Simulation summary

Formula	System	Functional	Remark	Energy above the bulk P42/mnm rutile phase [meV per cation]
unsupported ultrathin film of rutile-phase TiO₂ (P42/mnm) consisting of 5 cation planes parallel to (100)	clean surface	LDA on r²SCAN+rVV10 geometries	not checked against measurements; these methods wrongly put other TiO2 phases below rutile	372.6